First-principles data

## Ba1 S4 Ti1 in C2/c, -1% biaxial strain in the (100) plane
HSE06 results
calculated direct gap E_g,dir: 2.471 eV

## ordered W0.25Mo0.75Se2 in P-6m2, -2% biaxial strain in the (0001) plane
HSE06+D3 results
calculated direct gap E_g,dir: 2.102 eV
hole conductivity effective mass (directional harmonic mean): 0.640 m0
strain energy: 13.09 meV atom⁻¹
average in-plane normal stress (+ tensile, − compressive): -5.240 GPa

## Al1 Ga1 S2 Se1 in Cmc21, -1.6% biaxial strain in the (010) plane
HSE06+D3 results
calculated direct gap E_g,dir: 3.523 eV
hole conductivity effective mass (directional harmonic mean): 1.395 m0
strain energy: 5.816 meV atom⁻¹
average in-plane normal stress (+ tensile, − compressive): -2.768 GPa

## Ba1 Cu2 O2 in I41/amd
HSE06 results
calculated direct gap E_g,dir: 2.681 eV

## Mg3CrO6 in R3
optB88-vdW results
calculated direct gap E_g,dir: 0.997 eV

## S2 Se2 Sn1 Zr1 in P3m1
HSE06@PBE results
calculated direct gap E_g,dir: 2.123 eV

## Al1 Cu1 Se4 Ti1 in I-4
HSE06 results
calculated direct gap E_g,dir: 2.373 eV
median optical transition energy: 5.017 eV

## Al2TeSe4 in C2/m, on the lattice of Ga2TeSe4
DD-RSH-CAM results
calculated direct gap E_g,dir: 2.582 eV